Calculated properties

| crystal | system | functional | remark | 0 K thermochemical limit for the reaction [eV] |
|---|---|---|---|---|
| gas-phase ion-pair formation e⁻ + SbMe2(NEtMe) → SbMe2⁻ + NEtMe⁺ (rearranged) + e⁻ | - | PBE0-D3(BJ)//ωB97X-D3(BJ) | not checked against measurements | 6.59 |
| gas-phase dissociative ionization e⁻ + CoH(cod) → CoH + cod⁺ + 2 e⁻ | cod: 1,5-cyclooctadiene | ωB97M-V//ωB97X-D3(BJ) | not checked against measurements; a ground state's spin is unsure | 10.02 |
| electron-impact appearance of py⁺ from gaseous Co(CO)2(NO)(py), with neutral Co(CO)2(NO) and 2 e⁻ as co-products | py: pyridine | r2SCAN-D4//ωB97X-D3(BJ) | not checked against measurements | 10.12 |
| the gas-phase ion-pair formation e⁻ + HfF2(NMe2)2 → HfF2(NMe2)⁻ + NMe2⁺ (rearranged) + e⁻ | - | PBE0-D3(BJ)//ωB97X-D3(BJ) | not checked against measurements | 9.12 |
| gas-phase dissociative ionization e⁻ + MoCpCl(CO) → MoCl(CO) + Cp⁺ + 2 e⁻ | - | CCSD(T)//ωB97X-D3(BJ) | not checked against measurements; a large triples correction | 12.36 |
| gas-phase dissociative ionization e⁻ + W(CO)5(PMe3) → W(CO)5⁺ + PMe3 + 2 e⁻ | - | ωB97M-V//ωB97X-D3(BJ) | not checked against measurements; far from the other functionals | 10.17 |
| gas-phase dissociative ionization e⁻ + VHEt3 → VHEt2 + C2H5⁺ + 2 e⁻ | - | r2SCAN-D4//ωB97X-D3(BJ) | not checked against measurements | 10.09 |
| the gas-phase ion-pair formation e⁻ + Co(CO)2(NO)(PMe3) → Co(CO)2(NO)⁻ + PMe3⁺ + e⁻ | - | PBE0-D3(BJ)//ωB97X-D3(BJ) | not checked against measurements | 7.61 |
| gas-phase dissociative electron attachment e⁻ + MnCp(CO)2(NCMe) → MnCp(CO)2⁻ + MeCN | NCMe: acetonitrile | PBE0-D3(BJ)//ωB97X-D3(BJ) | not checked against measurements; the double hybrid and the other functionals disagree | -0.24 |
| gas-phase ion-pair formation e⁻ + AcOnBu → CH3CH2CH2CH2O⁻ + CH3CO⁺ + e⁻ | parent molecule: butyl acetate | CCSD(T)//ωB97X-D3(BJ) | not checked against measurements | 9.44 |
| gas-phase dissociative ionization e⁻ + Co(iPr-amd)2 → Co(iPr-amd)⁺ + iPr-amd + 2 e⁻ | iPr-amd: N,N'-diisopropylacetamidinato | r2SCAN-D4//ωB97X-D3(BJ) | not checked against measurements | 9.84 |
| gas-phase dissociative electron attachment e⁻ + In(NH2)(NHtBu)2 → In(NHtBu)2 + NH2⁻ | - | ωB97M-V//ωB97X-D3(BJ) | not checked against measurements | 2.42 |